## TlH2F3 in C2/c, monoclinic
HSE06 results
theoretical direct gap Eg^dir: 5.84 eV
theoretical Eg^SOC: 5.60 eV
theoretical spin-orbit-corrected direct band-gap energy: 5.62 eV

## CuNa2Cl4 in C2/m, monoclinic
HSE06 results
theoretical direct gap Eg^dir: 3.13 eV

## Pt3TaMg2 in P4/mmm, tetragonal
r²SCAN results
remark: metallic, and in good metals electrons carry most of the heat
electronic thermal conductivity κe at 300 K estimated using the Wiedemann-Franz law: 72 W/(m·K)
K/μ: 2.05
longitudinal speed of sound: 4.31 km/s
transverse acoustic velocity: 2.34 km/s
Debye sound velocity vD: 2.61 km/s
Debye temperature θD: 310 K
κ_min: 0.80 W/(m·K)

## C8H24N2O4S in P42/nmc
r2SCAN+rVV10 results
electron effective mass for density of states calculations: 0.97 m₀
NC (300 K): 2.4e+19 per cm³
E_CB2 − E_CB1: 0.38 eV
hole effective mass mp*: 37 m₀
density-of-states mass md* for holes: 24 m₀
VB effective density of states at 300 K: 3e+21 per cm³

## OsCoRaO6 in P312, trigonal
r2SCAN+U results
minimum osmium–oxygen bond distance d_min: 1.88 angstrom
minimum cobalt–oxygen bond distance d_min: 1.89 angstrom
minimum radium–oxygen bond distance d_min: 2.75 angstrom

## LaZrAs2 in R-3m
r²SCAN results
average QTAIM atomic volume of La: 22.2 Å³
average QTAIM atomic volume of Zr: 15.2 Å³
average QTAIM atomic volume of As: 30.0 Å³

## InPt5P in P4/mmm, tetragonal
r²SCAN results
mean imaginary part of the interband dielectric function from 800 to 2500 nm: 34

## LaMg2Ge in P4/mmm
r²SCAN results
G: 35.0 GPa
Young modulus: 84.8 GPa
negative ratio of transverse to axial strain: 0.21
mass per unit volume: 4.35 g/cc
incompressibility K: 47.5 GPa
universal anisotropy index A^U: 0.61

## PaMnKO5 in C2/c, monoclinic
HSE06 results
largest absolute integrated magnetization in any Mn atomic sphere: 2.42 Bohr magnetons

## In3Pd4Ti in P4/mmm, tetragonal
r²SCAN results
unscreened Drude plasma energy: 4.42 eV
smallest principal Drude plasma energy ħω_p: 3.86 eV
energy of the lowest plasmon mode: 12.07 eV
total solar absorptance of an opaque surface: 42 %
luminous transmittance of a 10 nm thick film: 19 %
energy width ΔE of the hyperbolic window: 0.00 eV

## CuBiSe3 in C2/m, monoclinic
r2SCAN+rVV10 results
atomic volume: 27 Å3/atom

## delta-titanium dihydride in Fm-3m, cubic
r²SCAN results
ε2 at 3 eV excluding the intraband (Drude) term: 11
ε2 at 5 eV excluding the intraband (Drude) term: 3.7